| formula | case | functional | remark | adsorption energy E_ads (negative = bound) [eV] |
|---|---|---|---|---|
| adsorbed Si2Cl6 on the Si-terminated (110) surface of Mo3Si at a preadsorbed Si coverage of 8.9 atoms nm⁻² | supercell area of 1.35 nm² | rev-vdW-DF2 | this method missed its lab check on clean surfaces | -0.61 |
| N2H4(ads) on Ru(10-15) at a preadsorbed p-cymene coverage of 0.6 nm⁻² | 1.69 nm² cell, cymene: p-cymene | rev-vdW-DF2 | this method missed its lab check on clean surfaces; the search may have missed a lower arrangement of the layer | -1.92 |
| ScCl3 adsorbed on the C2H5-precovered (5.2 nm⁻²), Al/Sc-terminated Al3Sc(111) surface | supercell area of 1.16 nm² | optB88-vdW//rev-vdW-DF2 | the same calculation in rev-vdW-DF2 missed its lab check on clean surfaces | -1.38 |
| Mo(acac)3 adsorbed on Mo(110) precovered with 14.3 Zn per nm² | 1.75 nm² cell, acac: acetylacetonate | rev-vdW-DF2 | this method missed its lab check on clean surfaces | -0.64 |